crystal & theory & remark & result \\
\hline
the reaction AlHI2* → AlHI* + I* on Mo(110) & RPBE//rev-vdW-DF2 & a bond is so stretched that an adsorbate may be little more than its pieces & transition-state energy relative to the adsorbed reactant 0.14 eV \\
dissociation of adsorbed cyclo[CH(SiH3)CHCHCHCH] into adsorbed Cp and SiH3 on the Ni-terminated (100) surface of δ-Ni2Si (lattice parameters b < a < c) & RPBE//rev-vdW-DF2 & it probably has a faster way to split & transition-state energy relative to the adsorbed reactant 1.10 eV; energy of the activated complex relative to the reactant in the gas phase -0.48 eV \\
elementary step AlBr2* → AlBr* + Br* on the Al-terminated (110) surface of γ-TiAl & r2SCAN+rVV10//rev-vdW-DF2 & the same calculation in rev-vdW-DF2 missed its lab check; the slab's lower magnetic state isn't used & transition-state energy relative to the adsorbed reactant 0.33 eV \\
cyclo[C(CH2CH3)(O)CHCCHCHCH](ads) → CH3CH2C(O)CHCCHCHCH(ads) on Ru(0001) & rev-vdW-DF2 & this method missed its lab check & transition-state energy relative to the adsorbed reactant 0.84 eV \\